Computed values

Q: What does AMSET without the carriers' screening of phonons (r2SCAN's bands fitted to HSE06's, with spin-orbit coupling) give for In$_6$TeO$_{12}$ in R-3, no. 148 (temperature: 900, bands: hse06, carriers: electrons, doping: 19)?
A: The S (AMSET, n$_e$ = 10¹⁹ cm⁻³, T = 900 K) is -243 uV/K, the n-type PF_max at 900 K calculated with AMSET is 2.5 μW/(cm K²), the AMSET power factor at 900 K and optimal electron doping along the most favourable axis is 2.6 μW/(cm K²), the n-type power factor anisotropy at 900 K (AMSET, best-axis peak over worst-axis value at the same doping) is 1.1 and the peak n-type ZT at 900 K with an assumed lattice thermal conductivity is 0.18.

Task: estimate the r2SCAN meta-GGA result for BaSbF in P2$_1$/m, no. 11.
Answer: formation energy per atom -2.48 eV atom⁻¹

Task: estimate the Meep, on r2SCAN+rVV10 result for ZrIr$_2$CdBi$_2$ in I-42d, no. 122.
Answer: extinction ratio of the wire grid at 248 nm 35.0 dB and wire-grid polarizer transmittance at 248 nm 45 %

Q: What does Boltzmann equation in r2SCAN, with Be's mass set to 24.3 give for BeAl2SiN4 in I-42m (temperature: 300, grain: 20, mass of: Be, mass: 24.3)?
A: The mean LTC at 300 K and 20 nm grain size from BTE calculations with the r2SCAN meta-GGA after changing one element's atomic mass is 16.78 W/(m·K).

Task: estimate the r2SCAN+rVV10 result for the (211) surface of Sc2Hg2O in Fd-3m.
Answer: work function φ 3.27 eV

Q: What does r2SCAN, of the electrons alone, at long wavelengths give for Be$_2$GaO$_2$(BO$_3$) in Imma, no. 74?
A: The n$_{max}$ − n$_{min}$ is 0.071 and the refraction index is 1.799.

Q: What does r2SCAN meta-GGA give for ScMg$_9$N$_2$ in R3m, no. 160?
A: The net spin moment is 0.00 Bohr magnetons per atom.

Task: estimate the a calculation of effective masses (r2SCAN on HSE06's structure, without spin-orbit coupling) result for Ta$_9$VO$_{25}$ in I-4, no. 82.
Answer: absolute CBM offset between spin channels 0.00 eV, energy separation to the next conduction band at the CBM 0.17 eV, smallest separation ΔE$_{min}$ to the next band for near-edge hole states 0.00 eV, minimum eigenvalue of the hole effective-mass tensor 4.89 m₀, largest principal effective mass of holes 6.10 m₀ and depth of the highest opposite-spin valence state below the valence band maximum 0.00 eV

Q: What does PBEsol, of the electrons alone, at long wavelengths give for BeGaAlTiO$_6$ in Cm, no. 8?
A: The refraction index is 2.155 and the n$_{max}$ − n$_{min}$ is 0.243.

Q: What does r2SCAN meta-GGA give for the (201) surface of L10 FePd in P4/mmm?
A: The work function φ is 4.36 eV.

Q: What does r2SCAN meta-GGA give for PbTi$_2$O$_5$ in Pbam, no. 55?
A: The net spin moment is 0.00 Bohr magnetons per atom.

Task: estimate the r2SCAN's bands fitted to HSE06's (with spin-orbit coupling) result for BiSiTe$_3$ in R-3, no. 148 (temperature: 600, bands: hse06, carriers: holes, doping: 19).
Answer: E$_g$ used (HSE06+SOC) 0.39 eV